| crystal | symmetry | system | functional | remark | result |
|---|---|---|---|---|---|
| aqueous W-O scission with HBr as the etching species (WO$_{2}$(OH)-OWO$_{2}$OH cluster for WO$_{3}$) | - | 1 M preassembled etchant plus 3 more explicit water molecules, initial binding of the incoming ligand at the metal, not the lowest channel identified | LC-ωPBE-D3(BJ)/SMD//B3LYP-D4 | this method missed its lab check; the metal has fewer neighbors than in many solids, so may react far more easily than its film; the metal may hold too few waters; ωB97M-V's barriers on metals are below measured ones; forms with a further bridge, which can be much lower, were left out | activation free energy at 25 °C (largest rise from the reactants or any earlier minimum) 60.8 kJ mol⁻¹ |
| 4H-SiC | P63mc | B on C's site next to Mg on Si's site, on the hexagonal site of Si and the quasi-cubic site of C, net spin 1 μB at charge 0 and 0 μB at charge -1 | HSE06 | one charge is never the lowest (negative U); such values missed their lab check | free-to-bound emission linewidth at 0 K (electron capture in charge state 0) 0.40 eV |
| RuTi | #221 | Si diffusion by exchange with a vacancy, Ti-site substitutional–vacancy pair, vacancy also on the Ti site | RPBE on r2SCAN geometries | not checked against measurements; an upper bound; activation energies built on it missed their lab check | barrier to long-range 3D migration 2.51 eV; highest transition-state energy among the impurity hops, referenced to the ground-state impurity–vacancy complex 1.66 eV |
| Mo (molybdenum) | #229 | cleavage through a sheet of Ti on Mo sites in the (100) plane, 2.52 Ti atoms/nm² (1 per 4 primitive surface cells), charge-neutral supercell, cleaved between atomic layers 1.58 Å apart | r2SCAN | r2SCAN probably overstates the clean faces' magnetism | unrelaxed separation energy at an opening displacement of 0.25 Å 0.456 J/m²; unrelaxed separation energy at an opening displacement of 0.45 Å 1.198 J/m²; unrelaxed separation energy at an opening displacement of 0.6 Å 1.834 J/m²; unrelaxed separation energy at an opening displacement of 0.65 Å 2.048 J/m²; unrelaxed separation energy at an opening displacement of 0.9 Å 3.082 J/m²; unrelaxed separation energy at an opening displacement of 1.4 Å 4.745 J/m² |
| wurtzite GaN | P63mc | Al on Ga's site next to Ca on Ga's site, charge -1, atom: N with 1 Al at 1.83 Å, 2 Ga at 1.89 to 1.90 Å and 1 Ca at 2.23 Å, 1.8 Å from the defect | PBEsol ΔSCF on r2SCAN geometries | such values missed their lab check | binding-energy shift of the N 1s photoemission peak from its position in the defect-free material -1.39 eV |
| Zn$_{2}$SnO$_{4}$ (P$_{4122}$), with 6.25% of Zn replaced by Mo (1.5 × 10^21 cm^-3) | - | uncharged dopants in a regular array, each next to 6 oxygen atoms, r2SCAN lattice as before doping, SOC ignored | TASK on r2SCAN geometries | not checked against measurements | M$_{rms}$·V$_{cell}$ for dopant scattering of electrons (q = 0.81 Å⁻¹, states 1.69 eV from E$_{c}$) 13 eV Å³ |
| α-Al2O3 | R-3c | Mg on Al's site next to Y on Al's site, charge 0, spin 1/2, about C1 symmetry, nucleus: Al with 6 O at 1.85 to 1.96 Å, 1.96 Å from the atom with the most spin | DD-PBE0 on HSE06 geometries | - | ²⁷Al nuclear quadrupole coupling constant (NQCC) 5.36 MHz; ∫(ρ↑ − ρ↓) dV over the atom's Voronoi cell 0.001 electrons |
| AlN (aluminum nitride) | - | complex formed by Ti incorporated on the Al sublattice and interstitial H, charge +1, spin 1/2, about Cs symmetry, nucleus: Ti with 4 N at 1.94 to 2.14 Å, part of the defect and with the most spin | PBEsol on HSE06 geometries | this charge is never the stable one | ∫(ρ↑ − ρ↓) dV over the atom's Voronoi cell 0.814 electrons |